DFT results

HSE06 on r²SCAN geometries gives a Zn atom (bonded to 4 O; 3.83 Å from the defect) at interstitial H (charge -1; as H on metal; nearest metals Ga at 1.6 Å, Ga at 2.4 Å, In at 2.4 Å, Zn at 2.5 Å and Zn at 3.2 Å) in In-Ga-Zn oxide (amorphous, 1:1:2 metal atomic ratio) (remark: such values missed their lab check; a learned potential made the glass; usually not the lowest form at this charge) a ⁶⁷Zn quadrupolar coupling constant C_Q of 28.4 MHz.

rev-vdW-DF2 gives solid Cu(C8H5F3NO)2 (C8H5F3NO has SMILES [O-]C(=Cc1ccccn1)C(F)(F)F) (P-1 phase, molecular solid, 2 formula units in each primitive cell) (remark: this method missed its lab check on differences between like compounds; probably too high, as the crystal has no thermal expansion or disorder) a solid-to-vapor entropy change at 1 bar and 298 K of 257 J/(mol K).

DD-PBE0 on r²SCAN geometries predicts that a single interstitial Al atom in a-MgAl2O4 (defect charge +3, ensemble average over cells) (remark: not checked against measurements; a learned potential made the glass; a lower path may be missing) has a migration barrier over 10 Å from the lowest-energy site of 3.63 eV.

PBE0-D3(BJ)/SMD//B3LYP-D4 gives the aqueous cleavage of the Si-Si bond of Si(OSiH3)(SiH3)(OH)-SiH3 (a cluster model of silicon with oxygen) by water (pure water, 3 explicit water molecules added, via the associative pathway) (remark: this method missed its lab check) a free energy of the pre-reaction complex with respect to the isolated reactants at 25 °C of 13.4 kJ mol⁻¹, a ΔG of the first intermediate (adduct) vs. separated reactants at 25 °C of 80.4 kJ mol⁻¹, a Gibbs energy change from the separated reactants to transition state 2 (Si–Si bond scission) at 25 °C of 82.4 kJ mol⁻¹, a G(INT2) − G(separated reactants) at 25 °C (bond broken, new group on the center) of 68.5 kJ mol⁻¹ and a G(product complex) − G(separated reactants) at 25 °C of -81.0 kJ mol⁻¹.

rev-vdW-DF2//r²SCAN+rVV10 predicts that the reaction PH3(g) → PH2* + H* (dissociative adsorption; PH2 goes to the Ga atom and H to the As atom) at two bonded surface atoms (bare Ga and bare As) on clean Al0.5Ga0.5As (110) facet (A = 1.36 nm² per surface cell) (remark: r2SCAN+rVV10 missed its lab check on barriers; one random arrangement of the alloy) has a barrier height referenced to the adsorbed state of 1.37 eV, a saddle-point energy relative to the separated reactants of 0.69 eV and a reverse barrier height Eb,rev of 1.08 eV.

r²SCAN on r²SCAN+rVV10 geometries gives (Sc_Al, V_N) defect pair at the 180° domain wall parallel to (10-10) in hexagonal wurtzite AlN (IDB* zigzag boundary, defect charge q = +1, at (0.333, 0.667, 0) and (0.333, 0.667, -0.5) in units of the non-polar parent's lattice vectors, sheet density of one defect per 93 Å², wall translated with a flat profile) (remark: not checked against measurements; uncorrected for its images' field, which can attract the wall) a barrier to the wall stepping through the defect in the more favourable direction of 3.070 eV, an energy barrier for the domain wall to step through the defect in the harder direction of 3.373 eV, a largest overall uphill energy for the domain wall to get past the defect, easier of the two directions of 3.374 eV and a ΔE_barrier for the DW to pass the defect, overall, harder direction of 3.596 eV.

r²SCAN+rVV10 gives isolated V atom on a suspended pristine 1H-MoTe2 monolayer (as adsorbed) an atoms-in-molecules (AIM) charge on V of 0.77 e, a Hirshfeld spin moment of V of 3.37 μB, a spin moment of the whole cell (N↑ − N↓) of 5 μB, a shortest V-Te distance of 2.60 angstrom and a shortest V-Mo distance of 3.12 angstrom.

a collision-limit estimate on r²SCAN-D4//PBE0-D3(BJ) gives the gas-phase reaction [InCl2(NEt2)]2 → 2 InCl2(NEt2) (remark: not checked against measurements) an upper-bound log10 k(p→∞) at 200 °C, with k in s⁻¹ of -5.1, an upper-bound log10 k(p→∞) at 300 °C, with k in s⁻¹ of -0.4 and an upper-bound log10 k(p→∞) at 400 °C, with k in s⁻¹ of 2.8.